Simulation summary

Formula; Case; Theory; Remark; ΔE_mix vs. isostructural 2D BiSbSe2Te and 2D BiSbS2Te [meV per atom]
BiSbSeSTe; freestanding sheet; DFT-PBE; doubtful: it includes the strain energy of another functional's geometry; -0.864
Bi4Sb4Se7STe4; freestanding sheet; DFT-PBEsol; doubtful: the cell and its end members may not have kept one structure; 0.739